compound; system; functional; remark; core-level Zn 2p binding-energy shift (relative to its element's mean in the defect-free film) [eV]
melt-quenched amorphous InGaZnO4 (quench rate 3 K/ps); "Zn atom (neighbours O at 2.03, 2.06, 2.09, 2.10 and 2.18 Å; nearest metal Zn at 2.82 Å), defect-free, quenched sample 8"; r²SCAN ΔSCF; "not checked against measurements; a learned potential made the glass"; -0.25